BaNi2Sb2 (I4/mmm) by r2SCAN → 400–700 nm absorption cross section per volume of a sphere in water in the small-particle limit 23 μm²/μm³, 700–1350 nm absorption cross section per volume of a sphere in water in the small-particle limit 7.6 μm²/μm³
Ti$_{3}$Ni$_{5}$ (Ibam, orthorhombic) by r2SCAN → 400–700 nm absorption cross section per volume of a sphere in water in the small-particle limit 9.0 μm²/μm³, 700–1350 nm absorption cross section per volume of a sphere in water in the small-particle limit 4.0 μm²/μm³
AcRh3Sn2 (P6/mmm) by r2SCAN → 400–700 nm absorption cross section per volume of a sphere in water in the small-particle limit 20 μm²/μm³, 700–1350 nm absorption cross section per volume of a sphere in water in the small-particle limit 4.6 μm²/μm³
CrB-type MnB by r2SCAN → 400–700 nm absorption cross section per volume of a sphere in water in the small-particle limit 13 μm²/μm³, 700–1350 nm absorption cross section per volume of a sphere in water in the small-particle limit 5.2 μm²/μm³